Simulation summary

trigonal Al₆GaBAs₈ [P3m1] by GGA-PBE (remark: doubtful: the cell and its end members may not have kept one structure) => ΔH_mix relative to Al₃GaAs₄ (P3m1) and Al₃BAs₄ (P3m1) 9.172 meV per atom